compound & symmetry & system & method & shortest He-Ti interatomic distance [Å] & He–vacancy distance (vacancy on the nearest ideal Al site) [Å] \\
\hline
Ti2AlC & P63/mmc & He trapped at a vacancy of Ti, He next to 3 Ti, one Al atom moved from its own site to a site of Ti & r2SCAN & 2.22 & 0.98 \\